{"compound": "MoCs2C2O4S5", "space_group": "Pna2_1, No. 33", "method": "r2SCAN", "calculated bandgap [eV]": 1.6}
{"compound": "potassium manganese fluoride (K2Mn3F8)", "space_group": "C2/m, No. 12", "method": "HSE06", "calculated bandgap [eV]": 4.3}
{"compound": "calomel (mercurous chloride)", "method": "HSE06", "calculated bandgap [eV]": 3.3, "measured": "band gap 3.5 eV"}
{"compound": "K3LiZn2H8", "space_group": "P-3m1", "method": "HSE06", "calculated bandgap [eV]": 5.1}
{"compound": "Co2CO3Cl2", "space_group": "P2_1/m, No. 11", "method": "r2SCAN+U+rVV10", "calculated bandgap [eV]": 2.2}
{"compound": "C13H9CoNO5", "space_group": "Imma, No. 74", "method": "HSE06", "calculated bandgap [eV]": 3.1}
{"compound": "CsVS2O8", "space_group": "R-3, No. 148", "method": "HSE06", "calculated bandgap [eV]": 3.3}
{"compound": "thulium indium sulfide (Tm3InS6)", "space_group": "Pnnm, No. 58", "method": "HSE06", "remark": "4f levels left out", "calculated bandgap [eV]": 1.9}